r²SCAN+rVV10 gives triclinic C11H11AgN2O3S (space group No. 2) an average volume of silver atoms by Bader partitioning of 20.7 Å³, an average volume of carbon atoms by Bader partitioning of 10.1 Å³, an average volume of oxygen atoms by Bader partitioning of 17.0 Å³, an average volume of nitrogen atoms by Bader partitioning of 12.5 Å³, an average volume of hydrogen atoms by Bader partitioning of 6.2 Å³ and an average volume of sulfur atoms by Bader partitioning of 5.0 Å³.
DFT (r2SCAN) gives rhombohedral calcium bismuth gallium oxide (CaBiGa2O6) (space group No. 146) an average volume of calcium atoms by Bader partitioning of 11.6 Å³, an average volume of bismuth atoms by Bader partitioning of 15.6 Å³, an average volume of gallium atoms by Bader partitioning of 7.1 Å³ and an average volume of oxygen atoms by Bader partitioning of 12.4 Å³.
DFT (r2SCAN) gives Au3Sn2Sb (space group C2/c) an average volume of gold atoms by Bader partitioning of 26.5 Å³, an average volume of tin atoms by Bader partitioning of 23.3 Å³ and an average volume of antimony atoms by Bader partitioning of 25.7 Å³.
DFT (r2SCAN) gives monoclinic Sc6GeAs2Te3 (space group No. 12) an average volume of scandium atoms by Bader partitioning of 11.8 Å³, an average volume of germanium atoms by Bader partitioning of 31.9 Å³, an average volume of arsenic atoms by Bader partitioning of 31.4 Å³ and an average volume of tellurium atoms by Bader partitioning of 37.0 Å³.
DFT (r2SCAN) predicts that tetragonal scandium rhodium phosphide (Sc2Rh5P2) (space group No. 123) has an average volume of scandium atoms by Bader partitioning of 10.2 Å³, an average volume of rhodium atoms by Bader partitioning of 17.2 Å³ and an average volume of phosphorus atoms by Bader partitioning of 13.6 Å³.
DFT (r2SCAN) predicts that hexagonal CmCd3P3 (space group No. 194) has a Bader basin volume averaged over Cm sites of 20.4 Å³, an average volume of cadmium atoms by Bader partitioning of 21.3 Å³ and an average volume of phosphorus atoms by Bader partitioning of 26.9 Å³.
r²SCAN+U predicts that PaNp2O6 (space group Immm) has an average volume of protactinium atoms by Bader partitioning of 15.1 Å³, an average volume of neptunium atoms by Bader partitioning of 16.4 Å³ and an average volume of oxygen atoms by Bader partitioning of 12.4 Å³.
DFT (r2SCAN) gives rhombohedral barium copper silicide (BaCu12Si6) (space group No. 166) an average volume of barium atoms by Bader partitioning of 26.0 Å³, an average volume of copper atoms by Bader partitioning of 13.2 Å³ and an average volume of silicon atoms by Bader partitioning of 15.9 Å³.
DFT (r2SCAN) gives orthorhombic MoCuAl2 intermetallic (space group No. 65) an average volume of molybdenum atoms by Bader partitioning of 22.5 Å³, an average volume of copper atoms by Bader partitioning of 15.6 Å³ and an average volume of aluminum atoms by Bader partitioning of 9.5 Å³.
DFT (r2SCAN) gives tetragonal Sc5Zr4 intermetallic (space group No. 139) an average volume of scandium atoms by Bader partitioning of 17.2 Å³ and an average volume of zirconium atoms by Bader partitioning of 32.4 Å³.
DFT (r2SCAN) predicts that monoclinic yttrium chromium oxide (Y2CrO6) (space group No. 15) has an average volume of yttrium atoms by Bader partitioning of 12.5 Å³, an average volume of chromium atoms by Bader partitioning of 6.7 Å³ and an average volume of oxygen atoms by Bader partitioning of 13.1 Å³.
DFT (r2SCAN) gives tetragonal Rb3TiOF5 (space group No. 107) an average volume of rubidium atoms by Bader partitioning of 26.6 Å³, an average volume of titanium atoms by Bader partitioning of 6.8 Å³, an average volume of oxygen atoms by Bader partitioning of 19.0 Å³ and an average volume of fluorine atoms by Bader partitioning of 16.5 Å³.
DFT (r2SCAN) gives orthorhombic lanthanum platinum aluminum silicide (La2Pt6AlSi) (space group No. 59) an average volume of lanthanum atoms by Bader partitioning of 20.6 Å³, an average volume of platinum atoms by Bader partitioning of 23.5 Å³, an average volume of aluminum atoms by Bader partitioning of 6.2 Å³ and an average volume of silicon atoms by Bader partitioning of 10.4 Å³.
r²SCAN+U gives Ti2O3 (space group Cc) an average volume of titanium atoms by Bader partitioning of 8.5 Å³ and an average volume of oxygen atoms by Bader partitioning of 13.4 Å³.
r²SCAN+rVV10 gives tetragonal C14H6CoKN2O8 (space group No. 88) an average volume of potassium atoms by Bader partitioning of 20.4 Å³, an average volume of cobalt atoms by Bader partitioning of 7.2 Å³, an average volume of carbon atoms by Bader partitioning of 8.1 Å³, an average volume of oxygen atoms by Bader partitioning of 16.5 Å³, an average volume of nitrogen atoms by Bader partitioning of 10.8 Å³ and an average volume of hydrogen atoms by Bader partitioning of 5.7 Å³.
r²SCAN+rVV10 gives Ca3AgBi2 (space group Pnma) an average volume of calcium atoms by Bader partitioning of 16.5 Å³, an average volume of silver atoms by Bader partitioning of 31.1 Å³ and an average volume of bismuth atoms by Bader partitioning of 49.7 Å³.
DFT (r2SCAN) predicts that hexagonal Nb2Fe3Sn intermetallic (space group No. 194) has an average volume of niobium atoms by Bader partitioning of 16.1 Å³, an average volume of iron atoms by Bader partitioning of 13.4 Å³ and an average volume of tin atoms by Bader partitioning of 18.9 Å³.
r²SCAN+U predicts that rock-salt manganous oxide has an average volume of manganese atoms by Bader partitioning of 9.5 Å³ and an average volume of oxygen atoms by Bader partitioning of 12.4 Å³.
DFT (r2SCAN) gives orthorhombic La6Zn5 intermetallic (space group No. 71) an average volume of lanthanum atoms by Bader partitioning of 27.9 Å³ and an average volume of zinc atoms by Bader partitioning of 28.4 Å³.
r²SCAN+rVV10 gives C13H12Cl3N3Zn (space group P-1) an average volume of nitrogen atoms by Bader partitioning of 14.0 Å³, an average volume of hydrogen atoms by Bader partitioning of 5.2 Å³, an average volume of zinc atoms by Bader partitioning of 12.5 Å³, an average volume of carbon atoms by Bader partitioning of 10.0 Å³ and an average volume of chlorine atoms by Bader partitioning of 34.9 Å³.
r²SCAN+U gives monoclinic LiFeAs2O7 (space group No. 5) an average volume of lithium atoms by Bader partitioning of 3.5 Å³, an average volume of iron atoms by Bader partitioning of 7.5 Å³, an average volume of arsenic atoms by Bader partitioning of 7.3 Å³ and an average volume of oxygen atoms by Bader partitioning of 14.7 Å³.
DFT (r2SCAN) predicts that CaIr3B2 (space group P6/mmm) has an average volume of calcium atoms by Bader partitioning of 12.0 Å³, an average volume of iridium atoms by Bader partitioning of 18.1 Å³ and an average volume of boron atoms by Bader partitioning of 6.7 Å³.
DFT (r2SCAN) gives rhombohedral Co2NiPtAl4 intermetallic (space group No. 166) an average volume of cobalt atoms by Bader partitioning of 16.4 Å³, an average volume of nickel atoms by Bader partitioning of 18.7 Å³, an average volume of platinum atoms by Bader partitioning of 26.4 Å³ and an average volume of aluminum atoms by Bader partitioning of 5.4 Å³.
r²SCAN+rVV10 predicts that orthorhombic cesium scandium antimonide (Cs3ScSb2) (space group No. 72) has an average volume of cesium atoms by Bader partitioning of 43.4 Å³, an average volume of scandium atoms by Bader partitioning of 14.3 Å³ and an average volume of antimony atoms by Bader partitioning of 62.4 Å³.
r²SCAN+rVV10 gives triclinic C20H17NO (space group No. 2) an average volume of carbon atoms by Bader partitioning of 10.5 Å³, an average volume of hydrogen atoms by Bader partitioning of 6.4 Å³, an average volume of oxygen atoms by Bader partitioning of 17.7 Å³ and an average volume of nitrogen atoms by Bader partitioning of 14.4 Å³.
DFT (r2SCAN) predicts that rhombohedral ZnP2N4 (space group No. 148) has an average volume of zinc atoms by Bader partitioning of 9.9 Å³, an average volume of phosphorus atoms by Bader partitioning of 3.3 Å³ and an average volume of nitrogen atoms by Bader partitioning of 14.3 Å³.
DFT (r2SCAN) predicts that Ca3Ru2O7 (space group P2/c) has an average volume of calcium atoms by Bader partitioning of 11.9 Å³, an average volume of ruthenium atoms by Bader partitioning of 10.4 Å³ and an average volume of oxygen atoms by Bader partitioning of 12.7 Å³.
DFT (r2SCAN) gives hexagonal Sc2Fe3Ru intermetallic (space group No. 194) an average volume of scandium atoms by Bader partitioning of 11.0 Å³, an average volume of iron atoms by Bader partitioning of 15.6 Å³ and an average volume of ruthenium atoms by Bader partitioning of 21.9 Å³.
r²SCAN+rVV10 gives orthorhombic barium palladium thorium telluride (BaPdThTe3) (space group No. 63) an average volume of barium atoms by Bader partitioning of 27.9 Å³, an average volume of palladium atoms by Bader partitioning of 23.1 Å³, an average volume of thorium atoms by Bader partitioning of 23.2 Å³ and an average volume of tellurium atoms by Bader partitioning of 38.8 Å³.
DFT (r2SCAN) predicts that MgAg2Ga6 (space group P21/c) has an average volume of magnesium atoms by Bader partitioning of 7.9 Å³, an average volume of silver atoms by Bader partitioning of 21.2 Å³ and an average volume of gallium atoms by Bader partitioning of 19.5 Å³.
r²SCAN+rVV10 gives monoclinic Rb2PaBr4Cl2 (space group No. 12) an average volume of rubidium atoms by Bader partitioning of 29.6 Å³, an average volume of protactinium atoms by Bader partitioning of 20.1 Å³, an average volume of bromine atoms by Bader partitioning of 39.6 Å³ and an average volume of chlorine atoms by Bader partitioning of 33.2 Å³.
DFT (r2SCAN) predicts that tetragonal Mg2Au3Bi intermetallic (space group No. 123) has an average volume of magnesium atoms by Bader partitioning of 5.7 Å³, an average volume of gold atoms by Bader partitioning of 27.3 Å³ and an average volume of bismuth atoms by Bader partitioning of 25.1 Å³.